* Al6AsP5 (Cm, no. 8), -2% uniaxial deformation along [001]: LAK electron effective mass 0.35 electron masses
* Sn2GaAlBa2H2 (P3m1, no. 156), +0.75% uniaxial deformation along [0001]: PBEsol (remark: doubtful) electron effective mass 0.08 electron masses
* LiRb5SbAs (R3m, no. 160), lattice parameters set to K5LiSbAs values: PBEsol electron effective mass 0.15 electron masses
* delafossite CuYO2 (R-3m, no. 166): PBEsol electron effective mass 0.65 electron masses